Simulation summary

formula  space group  system  theory  remark  isotropic hyperfine coupling constant of ⁶⁷Zn [MHz]  axial hyperfine parameter b(⁶⁷Zn) (where A∥ = a + 2b) [MHz]
wurtzite zinc monoxide  -  vacancy–Sn complex (V_Zn–Sn_Zn), charge +2, spin 1, about Cs symmetry, nucleus: Zn with 4 O at 1.94 to 2.01 Å, 2.01 Å from the atom with the most spin, mean of 2 alike  DFT-HSE06  the isotropic part lacks core polarization  -9.93  -0.96
c-elemental silicon  -  Fe–Zn complex (Fe_i–Zn_Si), charge 0, spin 2, about Cs symmetry, nucleus: Zn with 4 Si at 2.29 to 2.48 Å and 1 Fe at 2.41 Å, part of the defect, 2.41 Å from the atom with the most spin  DFT-HSE06  the isotropic part lacks core polarization  -3.90  -0.95
InGaZnO4 (indium gallium zinc oxide)  P2/m  Mn replacing Ga, Ga and Zn ordered in rows, charge +2, spin 1, about Cs symmetry, nucleus: Zn with 4 O at 1.95 to 2.12 Å, 3.38 Å from the atom with the most spin, mean of 2 alike  r²SCAN on HSE06 geometries  the isotropic part lacks core polarization  2.60  -0.26
sinoite (disilicon dinitride oxide)  -  Zn replacing Si, charge 0, spin 1, about C1 symmetry, nucleus: Zn with 1 O at 1.82 Å and 3 N at 1.92 to 1.99 Å, part of the defect, 1.95 Å from the atom with the most spin  DD-PBE0 on HSE06 geometries  the isotropic part lacks core polarization  -19.1  1.29
bixbyite diindium trioxide  Ia-3  vacancy–Zn complex (V_In–Zn_In), charge -1, spin 1/2, on the In site with 6 O at a mean 2.18 Å and the In site with 6 O at a mean 2.19 Å, about C1 symmetry, nucleus: Zn with 5 O at 2.04 to 2.17 Å, part of the defect, 2.73 Å from the atom with the most spin  PBEsol on HSE06 geometries  the isotropic part lacks core polarization  -2.27  0.45
α-aluminum(III) oxide  R-3c  Zn replacing Al, charge +1, spin 1, about C3 symmetry, nucleus: Zn with 6 O at 1.93 to 2.08 Å, part of the defect, 2.08 Å from the atom with the most spin  r²SCAN on HSE06 geometries  the isotropic part lacks core polarization  -48.9  -0.44
β-trisilicon tetranitride  -  Zn replacing Si, charge -1, spin 1/2, about Cs symmetry, nucleus: Zn with 4 N at 1.91 to 1.99 Å, part of the defect, 1.99 Å from the atom with the most spin  r²SCAN on HSE06 geometries  the isotropic part lacks core polarization  -13.4  -2.62